Calculated properties

NaLiP2O6 (C2, No. 5)
functional: HSE06
formation energy: -2.31 eV per atom

EuTaCrB6 (Imm2, No. 44)
functional: r²SCAN
shear elastic modulus: 164 GPa
modulus of elasticity: 388 GPa